According to WC, AlB2-type molybdenum diboride has an electronic DOS in a window of about ±0.4 eV centered on the Fermi energy of 0.499 states/eV per atom. At the MS1 level, A15 V3Au shows an electronic DOS in a window of about ±0.4 eV centered on the Fermi energy of 1.280 states/eV per atom. According to HSE06, BaZnIn6 [P4/mmm] has an electronic DOS in a window of about ±0.4 eV centered on the Fermi energy of 0.266 states/eV per atom. According to HSE06, a neutral Ge vacancy in ZrWGe [Pnma] (24-atom cell) has an electronic DOS in a window of about ±0.4 eV centered on the Fermi energy of 0.338 states/eV per atom. According to BLYP, Pd2SbTe3 [P-3] has an electronic DOS in a window of about ±0.4 eV centered on the Fermi energy of 0.479 states/eV per atom. At the HSE06 level, HfCoGe [P4/nmm] shows an electronic DOS in a window of about ±0.4 eV centered on the Fermi energy of 0.449 states/eV per atom. At the MS0 level, Nb7Ru [I4/mmm] shows an electronic DOS in a window of about ±0.4 eV centered on the Fermi energy of 0.868 states/eV per atom. At the MGGAC level, Ba2FeCu3Ga10 [Cm] shows an electronic DOS in a window of about ±0.4 eV centered on the Fermi energy of 0.344 states/eV per atom. According to PBEsol, Pb substituting for Bi (next to 4 Se and 2 Te) in Bi3TeSe3 [P21/m] (1 in 12) has an electronic DOS in a window of about ±0.4 eV centered on the Fermi energy of 0.266 states/eV per atom. At the LDA level, SbAs3 [Fdd2] shows an electronic DOS in a window of about ±0.4 eV centered on the Fermi energy of 0.139 states/eV per atom. According to HSE06, the neutral C vacancy (site 6 of 7) in Sn2Si6C7Ge [R3m] (supercell of 48 atoms) has an electronic DOS in a window of about ±0.4 eV centered on the Fermi energy of 0.093 states/eV per atom. At the PBEsol level, the neutral Ba vacancy (next to 8 Ba) in Ba3Sr [Cmcm] (supercell of 32 atoms) shows an electronic DOS in a window of about ±0.4 eV centered on the Fermi energy of 1.501 states/eV per atom. According to PBEsol, a Ni atom occupying a Pt lattice site (site 4 of 4) in La7RuPt4 [Cm] (1-in-12 replacement) has an electronic DOS in a window of about ±0.4 eV centered on the Fermi energy of 0.750 states/eV per atom. According to r2SCAN+SOC, a Pt atom occupying an Ag lattice site in Ca2AgIn [Fm-3m] (1-in-8 replacement) has an electronic DOS in a window of about ±0.4 eV centered on the Fermi energy of 0.587 states/eV per atom. At the PBEsol level, Ru substituting for Mg in AlB2-type MgB2 [P6/mmm] (1 in 18) shows an electronic DOS in a window of about ±0.4 eV centered on the Fermi energy of 0.235 states/eV per atom. According to HSE06, a neutral Ni antisite on the S site (4-fold site) in Ni4AuS8 [F-43m] (supercell of 26 atoms) has an electronic DOS in a window of about ±0.4 eV centered on the Fermi energy of 0.332 states/eV per atom. According to AM05, the neutral O vacancy (site 4 of 8) in W3MoO8 [Cm] (supercell of 36 atoms) has an electronic DOS in a window of about ±0.4 eV centered on the Fermi energy of 0.292 states/eV per atom. At the v2-sregTM level, Mo5RuPtAl [Pmm2] shows an electronic DOS in a window of about ±0.4 eV centered on the Fermi energy of 0.618 states/eV per atom. At the HSE06 level, the neutral Pd vacancy in V6RuPd [Pm-3] (supercell of 32 atoms) shows an electronic DOS in a window of about ±0.4 eV centered on the Fermi energy of 0.683 states/eV per atom. At the LDA level, MnRu5 [Amm2] shows an electronic DOS in a window of about ±0.4 eV centered on the Fermi energy of 0.902 states/eV per atom. At the rVV10 level, a neutral Te interstitial in Ti2Pt2Se5Te3 [P3m1] (supercell of 36 atoms) shows an electronic DOS in a window of about ±0.4 eV centered on the Fermi energy of 0.484 states/eV per atom, a spin polarization P close to the Fermi level of 7.79 %, a M_tot per cell of 0.712 μB and a largest on-site spin moment of 0.351 μB. At the PBEsol level, a Ni atom occupying an Au lattice site in MgYAuCu [F-43m] (1-in-8 replacement) shows an electronic DOS in a window of about ±0.4 eV centered on the Fermi energy of 0.606 states/eV per atom. According to HSE06, a Ni atom occupying a Rh lattice site in BaRh2P2 [I4/mmm] (1-in-10 replacement) has an electronic DOS in a window of about ±0.4 eV centered on the Fermi energy of 0.451 states/eV per atom. At the r2SCAN-L level, SrLaSi4 [I-4m2] shows an electronic DOS in a window of about ±0.4 eV centered on the Fermi energy of 0.319 states/eV per atom. According to HSE06, a Bi atom occupying an Ag lattice site in RhAgF6 [R-3] (1-in-4 replacement) has an electronic DOS in a window of about ±0.4 eV centered on the Fermi energy of 0.056 states/eV per atom, a spin polarization P close to the Fermi level of -99.97 %, a M_tot per cell of 6 μB and a largest on-site spin moment of 0.667 μB. At the PBEsol level, a substitutional Fe impurity in niobium (1-in-32 replacement) shows an electronic DOS in a window of about ±0.4 eV centered on the Fermi energy of 1.308 states/eV per atom. According to r2SCAN, Mo substituting for V in A15 V3Ge [Pm-3n] (8.33% Mo) has an electronic DOS in a window of about ±0.4 eV centered on the Fermi energy of 1.098 states/eV per atom. At the r2SCAN level, a neutral Cu-on-Pd antisite in MgY3Pd2CuAl2 [Amm2] (36-atom cell) shows an electronic DOS in a window of about ±0.4 eV centered on the Fermi energy of 0.593 states/eV per atom. At the MS1 level, a Sb atom occupying a Si lattice site in SrRh6Ge3Si [P-6m2] (1-in-6 replacement) shows an electronic DOS in a window of about ±0.4 eV centered on the Fermi energy of 0.394 states/eV per atom. According to rVV10, neutral interstitial Cu in Pt2S2SeTe [Cm] (supercell of 36 atoms) has an electronic DOS in a window of about ±0.4 eV centered on the Fermi energy of 0.329 states/eV per atom. At the LDA level, a Co atom occupying a Ni lattice site in Sc3Ni2Ga [P4/mmm] (1-in-8 replacement) shows an electronic DOS in a window of about ±0.4 eV centered on the Fermi energy of 0.693 states/eV per atom. At the r2SCAN+rVV10 level, the neutral N vacancy (next to 5 Ti and 1 Zr) in HfZr3Ti4N4 [Pm] (supercell of 24 atoms) shows an electronic DOS in a window of about ±0.4 eV centered on the Fermi energy of 0.561 states/eV per atom.